Calculated properties

Compound; System; Theory; Remark; Result
a (111) superlattice of rock-salt MgO and BeO; 4 and 2 cation planes in turn, stress-free, space group P21/m, pseudocubic axes a ≤ b ≤ c, single domain at 0 K and fixed strain; DFT-PBEsol; "not checked against measurements; r2SCAN+rVV10 misses the rise in permittivity seen in real (Be,Mg)O films"; "relative permittivity perpendicular to the layers, evaluated between ±1 MV/cm 8.31; induced polarization perpendicular to the layers at E = 1 MV/cm 0.65 μC/cm²; dielectric energy density under a field of 1 MV/cm applied normal to the layers 0.32 J/cm³"
rutile TiO2 with 1 Bi for Ti and 1 Ta for Ti in 16 formula units; lowest arrangement found, stress-free, space group C2, the ideal rutile cell's axes a ≤ b, single domain at 0 K and fixed strain; DFT (LDA); "the same calculation in r2SCAN+rVV10 missed its lab check; the rutile cell can't hold a distortion that may lower it; functionals disagree on how polar it is; the cell is polar, so this may be a frozen ferroelectric's response; undoped rutile TiO2 comes out much too soft"; "dielectric constant along c between fields of ±1 MV/cm 291; induced polarisation along the c axis at 1 MV/cm 25.68 μC/cm²; ESD at 1 MV/cm along c 9.40 J/cm³"
(111)-oriented rock-salt MgO/ZnO superlattice; 3/1 cation-plane sequence, zero-stress R-3m monodomain, pseudocubic convention a ≤ b ≤ c, fixed-strain response at 0 K; r2SCAN+rVV10 with PBEsol's Born charges and ε∞; "not checked against measurements; r2SCAN+rVV10 misses the rise in permittivity seen in real (Be,Mg)O films"; "relative permittivity perpendicular to the layers, evaluated between ±1 MV/cm 11.1; induced polarization perpendicular to the layers at E = 1 MV/cm 0.89 μC/cm²; dielectric energy density under a field of 1 MV/cm applied normal to the layers 0.45 J/cm³"
Ruddlesden-Popper Sr4Ti3O10 with 2 Hf for Ti in 2 formula units; lowest arrangement found, stress-free, space group P21/c, the ideal Ruddlesden-Popper cell's axes a ≤ b, single domain at 0 K and fixed strain; DFT-PBEsol; "the same calculation in r2SCAN+rVV10 missed its lab check; the Ruddlesden-Popper cell can't hold tilts that may lower it; seems to include a switch that may be irreversible"; "b-axis large-signal dielectric constant κ for a ±1 MV/cm field swing 157; change in polarization along b on applying 1 MV/cm 13.84 μC/cm²; Wst (1 MV/cm, E ∥ b) 5.51 J/cm³"